Computed values

Calculations on a (11-20)-oriented surface of ZrSiC2 (No. 186) (8.2 Å thin film) with PBEsol yield a surface formation energy of 1.2 J m-2. With PBEsol, we obtain for a (110)-oriented surface of rock-salt BaO (No. 225) (11.7 Å thin film) a surface formation energy of 0.7 J m-2. With r2SCAN, we obtain for a (001)-oriented surface of molybdenum silicide MoSi (No. 198) (7.3 Å thin film) (remark: doubtful: it includes the strain energy of another functional's geometry) a surface formation energy of 2.3 J m-2. Calculations on a (100)-oriented surface of Cd3SSe2 (No. 119) (6.5 Å thin film) with PET-OMAD-S (machine-learned potential) yield a surface formation energy of 0.4 J m-2. With MACE-MPA-0 (machine-learned potential), we obtain for a (100)-oriented surface of copper thallium telluride Cu2TlTe2 (No. 139) (3.9 Å thin film) a surface formation energy of 0.1 J m-2. Calculations on the (10-10) surface of wurtzite InAs (P63mc) (11.2 Å film) with r2SCAN yield a surface formation energy of 0.5 J m-2. When InAs (F-43m) is measured, the surface energy is 0.43 J/m² (single crystal, (110) face, indentation). With LDA, we obtain for the (110) surface of Sn3Si (I-42d) (5.6 Å film) (remark: doubtful: it includes the strain energy of another functional's geometry) a surface formation energy of 0.5 J m-2. Calculations on the (110) surface of Zn3SO2 (Cmc21) (15.5 Å film) with PET-OMat-S (machine-learned potential) yield a surface formation energy of 0.5 J m-2. With PBE, we obtain for the (001) surface of CdO (Fm-3m) (4.8 Å film) a surface formation energy of 0.5 J m-2. As measured, CdO (Fm-3m) has a mean surface energy of 0.5 J/m² (rough surface enthalpy from heat of dissolution of powder, heat of solution calorimetry). With PBEsol, we obtain for a (110)-oriented surface of aluminum nitride AlN (No. 216) (20.1 Å thin film) a surface formation energy of 2.4 J m-2. With PET-MAD-S 1.6 (machine-learned potential), we obtain for a (100)-oriented surface of ordered Hf0.25Ti0.75 (No. 44) (6.0 Å thin film) a surface formation energy of 2.1 J m-2. Calculations on a (0001)-oriented surface of tin oxide SnO2 (No. 154) (8.5 Å thin film) with optB88-vdW yield a surface formation energy of 0.9 J m-2.